DFT results

A surface O atom (bonded to H and Si, and to Cu of the adsorbate; level with the adsorbate-free surface's top heavy atom) beside the adsorbed product of the step O-H* + Cu(dmap)2 → O-Cu(dmap)* + Hdmap (dmap = 1-dimethylamino-2-propoxo) on α-cristobalite SiO$_{2}$(101) surface with 4.9 single silanol groups per nm² (θ = 0.61 nm⁻²) was studied in r2SCAN+rVV10 (remark: the product may have lower forms), where its oxygen–hydrogen bond length equals 0.97 Å, its oxygen–silicon bond length equals 1.65 Å and its r(O_surf–Cu_ads) equals 2.24 Å.